[r²SCAN+rVV10] Si3N4 (amorphous), one Ar atom, site of lowest insertion energy in one supercell, nearest atom of the unperturbed glass 2.69 Å from its center, tightest contact Ar–N 2.77 Å, thermal motion neglected (remark: a learned potential made the glass): ω_harm of the guest (highest mode, fixed host) = 240 cm⁻¹, 2nd highest harmonic frequency from the guest-only partial Hessian = 200 cm⁻¹, 3rd highest harmonic frequency from the guest-only partial Hessian = 110 cm⁻¹
[r²SCAN on HSE06 geometries] diamond (carbon), N_C–H_i pair, charge +1, spin 1/2, about C3v symmetry, nucleus: C with 4 C at 1.51 to 1.55 Å, 4.3 Å from the atom with the most spin, mean of 3 alike (remark: in a test radical the isotropic part was over 25% off the all-electron value): isotropic ¹³C hyperfine coupling constant = 5.59 MHz, ¹³C anisotropic hyperfine parameter b (A∥ = a + 2b) = 0.81 MHz
[HSE06 (relaxed in HSE06)] oxygen vacancy in 5:1:3 amorphous In-Ga-Zn oxide (In:Ga:Zn cation ratio), averaged over samples, Fermi level at EC, chemical potential from ½O2 (remark: a learned potential made the glass; not checked against measurements): ΔEf(min) + ΔEm(long-range) for charge state +2 = 2.91 eV
[HSE06 on r²SCAN+rVV10 geometries] 5-layer stack of WS2 in AbA BcB CbC AcA CbC stacking, atomic planes listed from the bottom, A/B/C for anions and a/b/c for cations (remark: not checked against measurements): calculated E_gap = 1.7 eV
[r²SCAN+rVV10] 4-atom Rh cluster on CH3-terminated Si(111), with one CH3 per top-layer Si atom, not reacted with the substrate (remark: this method missed its lab check; rests on an intact structure that is metastable against reacting with the surface; the flat form may be barely stable, or a saddle; the flat form isn't level): energy of the heaped or upright form less the flat-lying form = -2.89 eV
[r²SCAN-D4//ωB97X-D3(BJ)] dissociative electron capture by gaseous HfF3Cl to give HfF3⁻ and atomic chlorine (remark: not checked against measurements): thermochemical threshold Eth(0 K) = 4.29 eV
[HSE06 ΔSCF on r²SCAN geometries] a-InGaZnO (In:Ga:Zn = 3:2:1), O atom (of a hydroxyl; neighbours Ga at 1.92 Å (which has 5 O), In at 2.26 Å (6 O), In at 2.54 Å (6 O); H at 1.028 Å; 1.03 Å from the defect) at interstitial H (charge -1; as a hydroxyl; nearest metals Ga at 2.3 Å, Zn at 2.5 Å, Ga at 2.6 Å, In at 2.8 Å and In at 2.8 Å) (remark: a learned potential made the glass; metals trap two of the electrons, and in HSE06 such forms are almost never as stable as charge +1; includes a lasting rearrangement of the glass; without the cell's charged background, about 0.2 eV higher per unit of positive charge): O 1s binding energy relative to the average for oxygen in the defect-free film = 1.29 eV
[r²SCAN+rVV10 on rescaled r²SCAN geometries] TiAl3 (I4/mmm), O trapped at a vacancy of Al, the lowest of the inequivalent Al sites, O next to 2 Al and 2 Ti, including the vacancy's formation, O taken from O2 gas, removed Al referred to the pure element (remark: not checked against measurements): solution energy E_sol excluding zero-point energy = -1.10 eV, impurity solution energy after r2SCAN zero-point correction = -1.08 eV
[harmonic transition-state theory on RPBE//rev-vdW-DF2] CO2 dissociation to CO + O on Ru(0001) with 5.9 preadsorbed CO per nm², supercell area of 1.02 nm² (remark: any barrier to entering the layer is left out): base-10 logarithm of the reaction probability per incident gas molecule at 300 °C, if not blocked by the layer = -10.6
[r²SCAN-D4/SMD//B3LYP-D4 with 12 explicit outer waters] [Sn(C3H4N2)(H2O)3]²⁺(aq) ⇌ [Sn(C3H4N2)(OH)(H2O)2]⁺(aq) + H⁺(aq), ligand, in any protonation state: pyrazole (remark: the same calculation in ωB97M-V/SMD missed its lab check; the method's mean absolute error on like measurements is 2.6 log units): acidity constant pK_a at 25 °C = 0.2
[r²SCAN + Boltzmann transport with a constant relaxation time] NiRhP (P-62m, no. 189), at the r2SCAN equilibrium geometry (remark: this method missed its lab check on Hall coefficients for a constant mean free path; the mean Hall coefficient's sign depends on the scattering that is assumed): ordinary Hall coefficient R0 at 295 K in a weak field parallel to a (negative for electron-like carriers) = 1.14 ×10⁻¹⁰ m³/C, initial slope dρ_H/dB of the ordinary Hall resistivity at 295 K for B ∥ c (negative if electron-like) = -2.54 ×10⁻¹⁰ m³/C, directionally averaged low-field Hall coefficient R0 at T = 295 K = -0.083 ×10⁻¹⁰ m³/C
[r²SCAN ΔSCF on r²SCAN+rVV10 geometries] bare Al(111), surface Al atom (bonded to 9 Al, and to In of the adsorbate; 0.1 Å above the adsorbate-free surface's top heavy atom; one of 2 alike) beside reacted InMe3 (split into C2H6In (on Al) and CH3 (on Al)), coverage 0.91 per nm² (remark: its lab check passed, but had no case like this; other products may be lower): binding energy of the Al 2p3/2 photoemission line (zero at the Fermi level, calibrated using one measured line) = 72.51 eV, binding energy offset of the aluminum 2p3/2 photoemission peak from the substrate's own peak = -0.14 eV, initial-state Al 2p3/2 chemical shift referenced to the substrate signal = -0.08 eV, Al 2p3/2 final-state shift vs. the substrate line = -0.06 eV
[PBE0-D3(BJ)//ωB97X-D3(BJ)] the gas-phase dissociative electron attachment e⁻ + SiH(NH2) → Si(NH2) + H⁻ (remark: not checked against measurements): thermochemical threshold Eth(0 K) = 2.45 eV
[B2GP-PLYP-D3(BJ)//ωB97X-D3(BJ)] electron-impact dissociative attachment of SnHCl gas forming SnH and Cl⁻ (remark: not checked against measurements): thermochemical threshold Eth(0 K) = 0.32 eV
[G₀W₀@r²SCAN + r²SCAN relaxation energies] bixbyite yttria, Pd_i (remark: a lower state may be missing; less sure for a partly filled d or f shell; the host's gap may be too narrow; not converged with the cell's size; not checked against measurements): (+1/0) donor level above the valence band = 3.05 eV, (0/-2) transition level above the valence band = 5.14 eV
[RPBE] B20 cobalt monosilicide, Al_Si (remark: not checked against measurements): trace of the relaxation volume tensor = 2.5 Å^3, slope of the defect formation energy versus biaxial strain in the (001) plane (tensile positive) = -39 meV/%, dE_f/dε (uniaxial stress ∥ [100], tensile ε > 0) = -14 meV/%
[ωB97X-D3(BJ)] gaseous AlHCl, name: chlorohydridoaluminium: harmonic vibrational frequency of mode 1 of 3 (ascending order) = 513 cm⁻¹, harmonic vibrational frequency of mode 2 of 3 (ascending order) = 578 cm⁻¹, harmonic vibrational frequency of mode 3 of 3 (ascending order) = 1847 cm⁻¹
[rev-vdW-DF2] (3-aminopropyl)triethoxysilane adsorbed on TiN(111), with a full layer of NH in the places of the next N, intact molecule, surface coverage 0.68 nm^-2 (remark: not checked against measurements; an idealized termination): E_slab+ads − E_slab − E_ads,free = -0.83 eV
[G₀W₀@r²SCAN + r²SCAN relaxation energies] 3C-silicon carbide, Au_C (remark: spin-orbit coupling matters here, and is left out; less sure for a partly filled d or f shell; not converged with the cell's size; not checked against measurements): (+2/+1) double donor level above the valence band = 1.81 eV
[B3LYP-D4/C-PCM with 12 explicit outer waters] [Cu(C3H6NO3)(H2O)2] species in an aqueous medium, T-shaped, singlet, ligand bound by 1 amine N, protonated at alcohol O; ligand, in any protonation state: L-serinate: average bond distance between Cu and the amine N of the ligand = 1.981 Å, mean Cu–O(water) bond distance = 2.136 Å, no. of H-bonds donated to outer H₂O = 3, number of hydrogen bonds donated to the solute by outer-shell water molecules = 7
[scalar-relativistic r²SCAN] an isolated pair of neutral P and Hg atoms, lowest electronic state found, the interaction energy over the bare nuclei's repulsion (remark: not checked against measurements): screening function at r = 0.6 Å = 0.0336, screening function at r = 0.7 Å = 0.0235, screening function at r = 0.8 Å = 0.0165, screening function at r = 0.9 Å = 0.0115, screening function at r = 1 Å = 0.00796, screening function at r = 1.1 Å = 0.00556
[r²SCAN + T-matrix and Boltzmann transport] cubic indium arsenide (F-43m, no. 216), Hf_In, q = +1, no scattering by free electrons or holes (remark: this method missed its lab check on dopants that give free carriers; the defect's scattering is probably a little low; the host's gap nearly or wholly closes in this functional): concentration of defects at which the phonon thermal conductivity at room temperature falls by 10% = 1.8e+19 cm^-3, concentration of defects at which the phonon thermal conductivity at room temperature falls by 50% = 2.6e+20 cm^-3
[HSEsol] periclase (magnesium oxide), Co_Mg, minimum-energy configuration at every charge state (remark: the supercell may bias an open shell's anisotropy; not checked against measurements): formation energy sensitivity to equibiaxial tensile strain in the (001) plane for the defect with charge 0, ∂E_form/∂ε = -5 meV/%, strain derivative of the defect formation energy under uniaxial tension along [110], charge state 0 = -3 meV/%
[ωB97X-D3(BJ)] transition state of the gas-phase reaction HfCpCl3 + Si(OOH)(OSiH3)3 → Hf(OOSi(OSiH3)3)CpCl2 + HCl, singlet path; second reactant: a molecular model of a hydroperoxide; surface modeled: silica (remark: another of the model's groups binds in the highest saddle, which may lie too low): length of the breaking Hf–Cl bond = 2.88 Å, Hf–Cl Mayer BO (bond being broken) = 0.38, length of the breaking H–O bond = 1.39 Å, H–O Mayer BO (bond being broken) = 0.25, r(Hf–O) for the bond being formed = 2.16 Å, MBO(Hf···O) for the bond being formed = 0.55
[rev-vdW-DF2] reaction 2 TaCl5(g) + 13/2 [AlH(CH3)2]2(g) → Ta2Al(s) + 5 Al(CH3)3(g) + 4 Al(CH3)2Cl(g) + 3 Al(CH3)Cl2(g) + 13/2 H2(g) (remark: this method missed its lab check, putting depositions too far uphill): reaction energy (electronic) = 0.01 eV, Gibbs reaction energy at 200 °C, all gases at 1 bar each = -7.57 eV, Gibbs reaction energy at 300 °C, all gases at 1 bar each = -9.04 eV, Gibbs reaction energy at 400 °C, all gases at 1 bar each = -10.50 eV
[r²SCAN+rVV10 on rescaled rev-vdW-DF2 geometries] interstitial F in the Ir(111) subsurface, least tightly bound of 3 adsorbed F per cell (5.2 per nm²), incorporated at its most favorable site 2.15 to 4.3 Å into the slab, with the others kept on the surface (remark: the same calculation in rev-vdW-DF2 missed its lab check on pure metals; metastable, as a structure with a displaced host atom lies over 1 eV lower; reference state: metastable, as a structure with another adatom moved lies lower): relative energy vs. surface F = 6.55 eV
[r²SCAN+rVV10] Cl-substituted a-HfO2 (initially bare, 5.0 O nm⁻² replaced, 2 Cl for each), 1.20 nm² supercell (remark: a rebuilt layer, which a real surface needn't reach; from a provisional projection; one patch of a glass that a learned potential made): mean ICOHP in the starting surface of the hafnium–oxygen back bonds that remain intact, surface Hf subsequently bonded to 1 added Cl = -4.09 eV, mean ICOHP per intact Hf–O back bond in the modified surface, surface Hf carrying 1 added Cl = -4.58 eV
[TASK on r²SCAN+rVV10 geometries] (001)-oriented polar orthorhombic Hf0.5Zr0.5O2 (space group Pca2_1) between short-circuited (110)-oriented molybdenum electrodes, ordered-alloy slab of 8 cation planes, bcc Mo strained to fit the slab, abrupt single-domain approximation, polarization with respect to cubic fluorite, 1/2 N introduced per terminating cation at the upper interface (remark: not checked against measurements; such voltages were far off in lab checks, mostly with the wrong sign): built-in bias Vbi (TE minus BE electron barrier, D = 0) = -0.02 V
[scalar-relativistic r²SCAN] isolated neutral B–Sr diatomic system, lowest-energy electronic solution found: energy separation of the two lowest-lying electronic configurations found at an internuclear distance of 2 Å = 0.80 eV, energy separation of the two lowest-lying electronic configurations found at an internuclear distance of 2.2 Å = 0.90 eV
[CCSD(T)//ωB97X-D3(BJ)] electron-impact dissociative attachment of CH2FCH2F gas forming CH2FCHF and H⁻, parent molecule: 1,2-difluoroethane (remark: not checked against measurements): thermochemical threshold Eth(0 K) = 3.50 eV
[B2GP-PLYP-D3(BJ)//ωB97X-D3(BJ)] gas-phase dissociation Nb(NtBu)Br2 → Nb(NtBu)Br + Br (remark: not checked against measurements): D_0 = 4.44 eV
[HSE06] HfSiO4 (hafnium silicate) (I41/amd, no. 141), B_Si–Va_O pair, minimum-energy configuration at every charge state (remark: it may have changed its form; not checked against measurements): change in defect formation energy at +2% biaxial strain in the (001) plane for charge state +1, with the Fermi level at the VBM = -3 meV